Within PBEsol+U, a neutral Ni vacancy in perovskite KNiF3 (Pm-3m) (40-atom cell) is found to have a calculated widest band gap in the vicinity of the Fermi level of 2.628 eV and a calculated ε(lowest unoccupied) − ε(highest occupied) of 0.000 eV. As measured, undoped KNiF3 (cubic perovskite, Pm-3m) has a band gap of 6.2 eV (approximate value).